WMoSe$_{2}$Te$_{2}$ (P3m1), Bi$_{W}$ center, +2.25% biaxial strain in the (0001) plane, 1/4 doping by rev-vdW-DF2 => substitution energy 3.5 eV
A15 Cr$_{3}$Si, Al$_{Si}$ center, 1 out of 8 by PET-MAD-S 1.6 (machine-learned potential) => substitution energy 1.1 eV